Computed values

Q: What does SevenNet-0 (machine-learned potential) give for CoAuSn8 (space group C222)?
A: The V/N is 25 Å^3/atom.

Task: estimate the TPSS result for Pb3Sn2TiO9 (space group Pm).
Answer: formation energy per atom -1.8 eV per atom